Calculated properties

Calculations on the reaction [C3H7O]* + Hf(NMe2)4 → NMe2* + [C3H7O]Hf(NMe2)3 (Hf(NMe2)4 = tetrakis(dimethylamido)hafnium) at a full inhibitor layer of isopropanol (bound by iPrOH + OH* → C3H7O* + H2O; 5.0 per nm²), less one molecule per cell, on a-HfO2 with a surface OH coverage of 6.7 per nm² (1.19 nm² of surface per supercell) with ωB97M-V//r2SCAN+rVV10 (remark: not checked against measurements; one patch of a glass that a learned potential made) yield an energy change of reaction from isolated reactants to adsorbed products of -0.24 eV and a reaction energy to the fully separated products, referenced to the separated reactants of 0.52 eV.